DFT results

Compound & Symmetry & Method & Incompressibility [GPa] \\
\hline
MgPd7Si2 & No. 139 & r2SCAN & 161 \\
La2RhIrB2N2 & No. 115 & r2SCAN & 184 \\